Computed values

When Nb6Mn6BeSi3As2 (P21/m) is calculated with r²SCAN (remark: the magnetic order is undecided), the magnetic moment is 0.72 μB/atom.
We ran r2SCAN+D4 on ZrIBr (R3m) and found that its shear modulus is 18 GPa and its Young's modulus is 45 GPa.
When LaHfCoSi (P21/m) is calculated with r²SCAN, the largest atomic moment is 0.89 μB, the magnetisation is 0.14 T and the size of the spin polarisation at Fermi level is 8 %.
When V2MoO5 (P21/c) is calculated with r2SCAN+U, the density is 5.42 g/cm³, the energy above competing phases is 17 meV/atom and the states at Fermi level is 0.12 per eV per atom.
When MgGaAlSnAs4 (I-4) is calculated with r2SCAN+rVV10, the volume is 24.8 Å³/atom.
When ordered Ta0.5Nb0.5SiN3 (Cm) is calculated with r²SCAN, the volume is 10.8 Å³/atom.
We ran r²SCAN on Fe2ZnAl3 (I4122) and found that its formation energy is -0.13 eV/atom.
We ran r²SCAN on the (0001) surface of Al3CrO6 (R-3) and found that its ionization potential is 5.53 eV.
We ran r2SCAN+U on Sr4Co3RuO12 (P2/m) and found that its density is 5.78 g/cm³, its energy above competing phases is 24 meV/atom and its states at Fermi level is 0.24 per eV per atom.
We ran GGA-PBEsol on Ni3Pd13Te2 (C2/m) and found that its shear modulus is 40 GPa and its Young's modulus is 111 GPa.
When ordered Zr0.5Ti0.5CrAs (Pmc21) is calculated with r²SCAN, the largest atomic moment is 2.80 μB, the magnetisation is 0.01 T, the size of the spin polarisation at Fermi level is 19 % and the lead of parallel spins over the best other order is -212 meV per magnetic atom.
When Mo3Mn2C (R3) is calculated with GGA-PBEsol, the density is 9.10 g/cm³, the energy above competing phases is 152 meV/atom and the states at Fermi level is 0.83 per eV per atom.